C_3≡C• near the diamond(111) interface with SiO2, 0.7 Å into the diamond from interface 1, total charge 0, reaction: C• + HF → C-F + H; LC-ωPBE + transition-state theory with a kT/h prefactor (remark: one path at one site in one model; not checked against measurements); log10(k_f/s⁻¹) with zero-point energy correction at 125 °C -27.5; log10(k_f/s⁻¹) with zero-point energy correction at 400 °C -10.8; common logarithm of the zero-point-corrected back-reaction rate in s⁻¹ at 125 °C -4.2; common logarithm of the zero-point-corrected back-reaction rate in s⁻¹ at 400 °C 3.0
unsaturated bond on a Si atom bonded to three C atoms, close to the interface of Al2O3 on 4H-SiC(0001), 0.9 Å into the 4H-SiC from interface 1, the Si face, (0001), of 4H-SiC against Al2O3, total charge 0, reaction: Si-H → bare Si + H on a nearby anion; RPBE + transition-state theory with a kT/h prefactor (remark: one path at one site in one model; the same calculation in HSE06 missed its lab check); log10(k_f/s⁻¹) with zero-point energy correction at 125 °C -14.3; log10(k_f/s⁻¹) with zero-point energy correction at 400 °C -3.0
Ge3≡Ge• dangling bond near the SiO2/Ge(001) interface, 1.1 Å into the Ge from interface 2, total charge +1, reaction: Ge-H + H on an anion → bare Ge + H2; r2SCAN + transition-state theory with a kT/h prefactor (remark: one path at one site in one model; the reactants have a lower arrangement; r2SCAN's zero-point terms may not suit the hybrids; not checked against measurements); log10(k_f/s⁻¹) with zero-point energy correction at 125 °C 7.3; log10(k_f/s⁻¹) with zero-point energy correction at 400 °C 9.8
near-interface Ga-O bond (regular, non-defective) in SiO2 on polar-face GaN, 0.0 Å into the GaN from interface 1, the Ga face, (0001), of GaN against SiO2, total charge 0, reaction: among the atoms of Ga-O + HF, a step that breaks Ga-O, Ga-F and O-H and forms Ga-F, Ga-O and O-H; HISS + transition-state theory with a kT/h prefactor (remark: one path at one site in one model; a more direct path may be much lower; not checked against measurements); log10(k_f/s⁻¹) with zero-point energy correction at 125 °C 6.1; log10(k_f/s⁻¹) with zero-point energy correction at 400 °C 9.1; common logarithm of the zero-point-corrected back-reaction rate in s⁻¹ at 125 °C -2.8; common logarithm of the zero-point-corrected back-reaction rate in s⁻¹ at 400 °C 3.9